{"formula": "MgZnSn2As4", "sg": "I-4", "case": "(110) surface, ending in ZnSnAs2 over As, from the bulk band edges", "xc": "r²SCAN+rVV10", "ionisation energy [eV]": 5.33}
{"formula": "C4H8CuN4O8(100) surface", "sg": "C2/c, monoclinic", "case": "H2O3 termination above N and O, from the bulk band edges", "xc": "HSE", "ionisation energy [eV]": 8.17}
{"formula": "ZnAs2", "sg": "P21/c", "case": "(001) surface, ending in 2 As over ZnAs, from the bulk band edges", "xc": "r²SCAN", "ionisation energy [eV]": 5.09}
{"formula": "C34H18O20Sr5(001) surface", "sg": "P-1, triclinic", "case": "2 H termination above half a layer of H, 2 C and 2 C, from the bulk band edges", "xc": "r²SCAN+rVV10", "ionisation energy [eV]": 5.78}
{"formula": "Nb4SrBaO12(001) surface", "sg": "P4/mmm, tetragonal", "case": "half a layer of SrO2 termination above Nb2O4, from the bulk band edges", "xc": "HSE", "ionisation energy [eV]": 6.68}
{"formula": "ZnFe2(AsO4)2(OH)2", "sg": "P21/c", "case": "(011) surface, ending in 0.5 H (out of OH) over half a plane of O, half a plane of Zn, half a plane of O, OH0.5 (out of OH), FeO, H, O, O, As, O, O, O, Fe and O, from the bulk band edges", "xc": "HSE", "ionisation energy [eV]": 8.03}
{"formula": "CoCa4O6(11-20) surface", "sg": "R-3c, rhombohedral", "case": "2 Ca termination above 2 O, from the bulk band edges", "xc": "HSE", "ionisation energy [eV]": 5.05}
{"formula": "CuPt-ordered GaInAs2(01-18) surface", "case": "As termination above InGaAs, from the bulk band edges", "xc": "HSE", "ionisation energy [eV]": 5.18}
{"formula": "TaAlSr4O8(101) surface", "sg": "Cmmm, orthorhombic", "case": "TaAlSr4O8 termination above TaAlSr4O8, from the bulk band edges", "xc": "r²SCAN", "ionisation energy [eV]": 4.51}
{"formula": "alpha-V2Sr2O7(001) surface", "sg": "P-1, triclinic", "case": "O termination above SrO3, from the bulk band edges", "xc": "HSE", "ionisation energy [eV]": 7.45}
{"formula": "BaGeSi3O9(11-20) surface", "sg": "P-6c2, hexagonal", "case": "half a layer of Si2O6 termination above Si, from the bulk band edges", "xc": "r²SCAN", "ionisation energy [eV]": 8.49}
{"formula": "CaCo3P4O14(10-1) surface", "sg": "P21/c, monoclinic", "case": "half a layer of O termination above Co, O (out of PO), O, P (out of PO), half a layer of O and O, from the bulk band edges", "xc": "HSE", "ionisation energy [eV]": 7.67}
{"formula": "In2Ba3O6(101) surface", "sg": "I4/mmm, tetragonal", "case": "InO termination above O, from the bulk band edges", "xc": "r²SCAN", "ionisation energy [eV]": 4.44}
{"formula": "Cr2Bi6O15(110) surface", "sg": "Ccc2, orthorhombic", "case": "O termination above Cr, O, O, O, Bi, O and Bi, from the bulk band edges", "xc": "r²SCAN", "ionisation energy [eV]": 8.10}
{"formula": "columbite-type V2ZnO6(110) surface", "case": "O termination above O and V, from the bulk band edges", "xc": "r²SCAN", "ionisation energy [eV]": 8.79}
{"formula": "Mg5CaSe6(131) surface", "sg": "C2/m, monoclinic", "case": "CaMg5Se5 termination above Se, from the bulk band edges", "xc": "HSE", "ionisation energy [eV]": 5.46}